LiCo$_{3}$Ni$_{4}$Si$_{14}$ (101) surface (space group Immm), NM calculation by r2SCAN → surface energy 1.2 J/m²
Sc$_{6}$Sn$_{2}$O (02$\bar{2}$1) surface (space group P$\bar{3}$m1) by r2SCAN → surface energy 1.1 J/m²